amorphous phase of InGaZnO4 (3 K/ps quench), In atom (neighbours O at 2.05, 2.10, 2.16, 2.20 and 2.30 Å; nearest metal Zn at 3.02 Å), defect-free, quenched sample 8 | r2SCAN (remark: not checked against measurements; a learned potential made the glass) | initial-state In 1s binding-energy shift (relative to its element's mean in the defect-free film) 0.42 eV